LaAsTe in Pnma
functional: r2SCAN+rVV10
shear modulus G: 38.7 GPa
Young's modulus (Y): 96.6 GPa
Poisson ratio (ν): 0.25
mass per unit volume: 6.64 g/cm³
B: 63.6 GPa
universal anisotropy factor A_U: 0.33

Ti2Rh4Zn3 in P-3m1
functional: r2SCAN meta-GGA
shear modulus G: 57.7 GPa
Young's modulus (Y): 157 GPa
Poisson ratio (ν): 0.36
mass per unit volume: 9.33 g/cm³
B: 189 GPa
universal anisotropy factor A_U: 2.8

Y4GaSeS2 in P2/m
functional: r2SCAN meta-GGA
shear modulus G: 47.6 GPa
Young's modulus (Y): 119 GPa
Poisson ratio (ν): 0.25
mass per unit volume: 5.11 g/cm³
B: 78.9 GPa
universal anisotropy factor A_U: 1.1

Ba-Zn-Ga compound BaZnGa3 in I-4m2
functional: r2SCAN meta-GGA
shear modulus G: 35.0 GPa
Young's modulus (Y): 86.4 GPa
Poisson ratio (ν): 0.23
mass per unit volume: 6.21 g/cm³
B: 53.8 GPa
universal anisotropy factor A_U: 0.31

Ni7Pt4 in P-1
functional: r2SCAN meta-GGA
shear modulus G: 87.5 GPa
Young's modulus (Y): 231 GPa
Poisson ratio (ν): 0.32
mass per unit volume: 14.3 g/cm³
B: 213 GPa
universal anisotropy factor A_U: 0.70

Ba3P2Se8 in P21/c
functional: r2SCAN+rVV10
shear modulus G: 15.7 GPa
Young's modulus (Y): 40.6 GPa
Poisson ratio (ν): 0.30
mass per unit volume: 4.83 g/cm³
B: 33.2 GPa
universal anisotropy factor A_U: 0.36

Pt5Ge2 in P4/mmm
functional: r2SCAN meta-GGA
shear modulus G: 68.1 GPa
Young's modulus (Y): 185 GPa
Poisson ratio (ν): 0.36
mass per unit volume: 16.9 g/cm³
B: 215 GPa
universal anisotropy factor A_U: 0.70

Ba2ScInS5 in Cmc21
functional: r2SCAN+rVV10
shear modulus G: 27.5 GPa
Young's modulus (Y): 69.3 GPa
Poisson ratio (ν): 0.26
mass per unit volume: 4.30 g/cm³
B: 47.0 GPa
universal anisotropy factor A_U: 0.33

C15H10CsNO5 in P21
functional: r2SCAN+rVV10
shear modulus G: 5.4 GPa
Young's modulus (Y): 14.7 GPa
Poisson ratio (ν): 0.37
mass per unit volume: 2.09 g/cm³
B: 16.2 GPa
universal anisotropy factor A_U: 1.8

Zn3GeTe2F6 in C2
functional: r2SCAN meta-GGA
shear modulus G: 21.6 GPa
Young's modulus (Y): 55.7 GPa
Poisson ratio (ν): 0.29
mass per unit volume: 5.19 g/cm³
B: 40.6 GPa
universal anisotropy factor A_U: 0.90

La2Rh4P3 (lanthanum rhodium phosphide) in I-4m2
functional: r2SCAN meta-GGA
shear modulus G: 63.8 GPa
Young's modulus (Y): 168 GPa
Poisson ratio (ν): 0.32
mass per unit volume: 8.05 g/cm³
B: 156 GPa
universal anisotropy factor A_U: 0.14

Ca-Pt-In compound CaPt2In7 in I4/mmm
functional: r2SCAN meta-GGA
shear modulus G: 33.2 GPa
Young's modulus (Y): 86.3 GPa
Poisson ratio (ν): 0.30
mass per unit volume: 8.85 g/cm³
B: 72.1 GPa
universal anisotropy factor A_U: 0.11

Mn4CuZnN2 in Amm2
functional: r2SCAN meta-GGA
shear modulus G: 83.2 GPa
Young's modulus (Y): 200 GPa
Poisson ratio (ν): 0.20
mass per unit volume: 6.76 g/cm³
B: 112 GPa
universal anisotropy factor A_U: 0.03

CdPtF6 (cadmium platinum fluoride) in R-3
functional: r2SCAN meta-GGA
shear modulus G: 16.2 GPa
Young's modulus (Y): 41.7 GPa
Poisson ratio (ν): 0.29
mass per unit volume: 6.34 g/cm³
B: 31.0 GPa
universal anisotropy factor A_U: 4.3
measured: density = 6.28 g/cm³ (LiSbF6 type, powder)

pyroxmangite (MnSiO3)
functional: r2SCAN+U
shear modulus G: 47.2 GPa
Young's modulus (Y): 122 GPa
Poisson ratio (ν): 0.29
mass per unit volume: 3.75 g/cm³
B: 96.7 GPa
universal anisotropy factor A_U: 0.47
measured: MnSiO3 (clinopyroxene P21/c): bulk modulus = 102 GPa; MnSiO3 (rhodonite, P-1): density = 3.62 g/cm³ (natural mineral, may contain Ca)

Mg2Mn2Ta2O9 (magnesium manganese tantalum oxide) in P-3c1
functional: r2SCAN+U
shear modulus G: 69.1 GPa
Young's modulus (Y): 182 GPa
Poisson ratio (ν): 0.31
mass per unit volume: 6.52 g/cm³
B: 161 GPa
universal anisotropy factor A_U: 0.28